DFT (r2SCAN) run on W3Re2B4C3 [#156] finished: reflectivity at 58.4 nm (TDDFT) = 43.8 %, reflectivity at 30.4 nm (TDDFT) = 0.54 %, absorption length at 58.4 nm (TDDFT) = 5.0 nm, absorption length at 30.4 nm (TDDFT) = 26.0 nm
DFT (r2SCAN) run on tellurium trioxide (TeO3) [#167] finished: electron effective mass for density of states calculations = 0.54 m_e, smallest principal value of the conduction-band effective mass tensor = 0.45 m_e, heaviest principal electron mass = 0.63 m_e, density of states effective mass of holes m_dh = 9.90 m_e, m_h* along the lightest direction = 2.72 m_e, m_h* along the heaviest direction = 4.04 m_e
PBEsol with the coupling to phonons run on intermetallic Ti2OsRh [#225] finished: γ = 13.25 mJ/(mol K²)
r²SCAN+U run on nickel trifluoride (NiF3) [#148] finished: net spin moment = 0.25 μ_B/atom
r²SCAN+rVV10 run on zinc phosphorus triselenide (Zn2P2Se6) [#162] finished: calculated minimum direct band gap = 1.79 eV
DFT (r2SCAN) run on SrPb2F6 (strontium lead fluoride) [#164] finished: formation energy from the elements = -3.12 eV atom⁻¹
r²SCAN+rVV10 run on K2PdAs2 (potassium palladium arsenide) [#63] finished: ρ_calc = 4.05 g/cm^3, E_hull (compound itself excluded from the hull) = -68 meV/atom, cohesive energy = 3.09 eV atom⁻¹
r²SCAN+rVV10 run on La3S4 [I-43d] finished: ρ_calc = 5.46 g/cm^3, E_hull (compound itself excluded from the hull) = 13 meV/atom, cohesive energy = 6.08 eV atom⁻¹, D(E_F) = 0.91 per eV per atom [measured: density = 5.44 g/cm³ (x-ray), cohesive energy = 971.2 kcal/mol]